First-principles data

Task: estimate the HSE result for a defect pair of Hf at the Ge position and P at the Ge position in alpha-quartz GeO2 (space group P3_121) (charge 0, spin 1/2, about C1 symmetry, nucleus: Ge with 3 O at 1.77 to 1.79 Å, with the most spin) (remark: this charge is never the stable one; the isotropic part lacks core polarization).
Answer: isotropic ⁷³Ge hyperfine coupling a -833 MHz and axial ⁷³Ge hyperfine coupling b (A∥ = a + 2b) -19.7 MHz